Calculations on gaseous ZnEt2(py) (name: diethyl(pyridine)zinc) with G0W0@ωB97X-D3(BJ)//ωB97X-D3(BJ) (remark: not checked against measurements) yield a binding energy of occupied level 26 (counted from the highest, with levels of like energy grouped) of 23.0 eV, a binding energy of occupied level 27 (counted from the highest, with levels of like energy grouped) of 24.8 eV, a binding energy of occupied level 28 (counted from the highest, with levels of like energy grouped) of 25.8 eV and a binding energy of occupied level 29 (counted from the highest, with levels of like energy grouped) of 29.7 eV.